GGA-PBEsol run on AuBiO2, (001)-oriented slab, about 12 Å thick (on the ordered crystal's own axes), with Sb for the outermost Bi finished: ionisation energy = 5.19 eV
optPBE-vdW run on Sc2ZrS3 in P63/mmc, neutral S vacancy (next to 6 Sc), 36-atom cell, from the pure elements (remark: doubtful: it includes the strain energy of another functional's geometry) finished: defect formation enthalpy ΔHf = 3.98 eV
r²SCAN run on ordered ScAs0.5Sb0.5 in P63/mmc, Sn at the Sb position (SnSb), 1 in 8 finished: substitution energy E_sub = 1.35 eV
r²SCAN+SOC run on ScCuGa2 in Cmcm, (001) surface, 9.5 Å film (remark: doubtful: it includes the strain energy of another functional's geometry) finished: specific surface energy = 1.67 J/m2
PET-OMat-S (machine-learned potential) run on Ce4Pd8CuPtGa6 in I-42m finished: ΔEf = -0.71 eV atom⁻¹
r²SCAN run on Sc2InSe in R-3m finished: average volume per atom = 22.5 Å3/atom
GGA-PBEsol run on VRh3(311) slab in Pm-3m, 5.7 Å film finished: E_vac − EF = 4.53 eV
HSE run on CoAl11 in P-3m1, Ga at the Co position (GaCo), 1 in 4 finished: electronic density of states near the Fermi level (within about 0.4 eV) = 0.356 states/eV per atom, spin polarization ratio near the Fermi energy = 0.36 %, largest single-site spin moment (m_max) = 1.386 μ_B
DFT-LDA run on TiCoPtGa in I-4m2, (100) surface, 5.8 Å film finished: electronic density of states near the Fermi level (within about 0.2 eV) = 0.967 states/eV per atom
r²SCAN-L run on BaNb4O6 in P4/mmm, Pb at the Nb position (PbNb) (5-fold site), 25% Pb finished: electronic density of states near the Fermi level (within about 0.4 eV) = 0.153 states/eV per atom
r²SCAN run on RbNaTa2O6 in P4/mmm finished: a-axis lattice constant = 3.994 Å, c = 7.980 Å
r²SCAN run on ZrTa2NbN4 in P-6m2, neutral N vacancy (next to 3 Nb and 3 Ta), 32-atom cell finished: average outward displacement of the defect's nearest neighbors = -0.009 Å, displacement d_max of the most displaced host atom = 0.042 Å
GGA-PBEsol run on Pt5Pd4 in Immm, (001) surface, 17.5 Å film finished: E_vac − EF = 5.57 eV
PET-MAD-S 1.6 (machine-learned potential) run on Rh2AgSn4(10-11) slab in R-3m, 3.6 Å film finished: specific surface energy = 0.89 J/m2
r²SCAN run on Pd3NiSe4 in P42/m, Cr substituting for Pd (site 1 of 2), 1 in 12 finished: a-axis lattice constant = 6.742 Å, c = 6.867 Å, average bond length at the dopant site (4 nearest neighbors) = 2.521 Å, relative change in mean atomic volume = 0.574 %
r²SCAN+rVV10 run on Ti6VSb2 in P-62m, Sn at the Sb position (Sn(Sb)), 1 in 6 finished: electronic density of states near the Fermi level (within about 0.4 eV) = 0.951 states/eV per atom